Calculated properties

When Li5AlCl8 [No. 65] is calculated with DFT-r2SCAN, the CBM effective mass is 0.99 m_0.
We ran DFT-r2SCAN on Ba2Pd6AgSb [No. 12] and found that its small-sphere absorption in water over the 400–700 nm range is 19 μm²/μm³ and its small-sphere absorption in water over the 700–1350 nm range is 5.5 μm²/μm³.